Computed values

Compound & Symmetry & Theory & Net moment with spins free to turn [μB per formula unit] \\
\hline
hexagonal vanadium(II) oxide & P6$_3$/mmc & r2SCAN+U, by a search for non-collinear orders & 0.00 \\
Ni3SiO6 & R3 & r2SCAN+U, by a search for non-collinear orders & 4.00 \\